First-principles data

Cr8MoNb2V (space group P-4m2)
functional: r²SCAN
density: 7.893 g/cm³
mean distance to the nearest neighbour: 2.529 Å
mean distance from V to its 16 nearest neighbours: 2.843 Å
mean distance from Mo to its 16 nearest neighbours: 2.861 Å

Co2FeGe (space group Pm-3m)
functional: r²SCAN
density: 8.727 g/cm³
mean distance to the nearest neighbour: 2.463 Å
lattice constant a: 5.723 Å
mean distance from Ge to its 8 nearest neighbours: 2.494 Å

AuLa8Pb2Pt5 (space group Fmm2)
functional: r²SCAN
density: 10.12 g/cm³
mean distance to the nearest neighbour: 3.025 Å
lattice constant a: 8.391 Å
lattice constant b: 9.220 Å
lattice constant c: 22.90 Å
mean distance from Au to its 9 nearest neighbours: 3.136 Å

ordered Sn0.75Ge0.25Se (space group Cmc21)
functional: r2SCAN+rVV10
density: 5.851 g/cm³
mean distance to the nearest neighbour: 2.655 Å
lattice constant a: 8.122 Å
lattice constant b: 9.060 Å
lattice constant c: 11.49 Å
mean distance from Sn to its 3 nearest neighbours: 2.774 Å

ordered SnSe0.75S0.25Te (space group Cm)
functional: r2SCAN+rVV10
density: 5.947 g/cm³
mean distance to the nearest neighbour: 2.761 Å
lattice constant a: 12.48 Å
lattice constant b: 8.159 Å
lattice constant c: 8.321 Å
β of the conventional cell: 124.2 °

Al4GaSb3Se3 (space group Pmm2)
functional: r²SCAN
density: 4.163 g/cm³
mean distance to the nearest neighbour: 2.469 Å
lattice constant a: 4.163 Å
lattice constant b: 12.44 Å
lattice constant c: 6.007 Å
mean distance from Al to its 4 nearest neighbours: 2.546 Å

ClFHNa3 (space group C2/m)
functional: HSE
density: 2.050 g/cm³
mean distance to the nearest neighbour: 2.421 Å
lattice constant a: 18.33 Å
lattice constant b: 3.573 Å
lattice constant c: 6.525 Å
β of the conventional cell: 109.4 °

ordered SbGaS0.5Te1.5Se (space group Cm)
functional: r2SCAN+D3(BJ)
density: 5.846 g/cm³
mean distance to the nearest neighbour: 2.679 Å
lattice constant a: 20.83 Å
lattice constant b: 3.889 Å
lattice constant c: 7.028 Å
β of the conventional cell: 107.5 °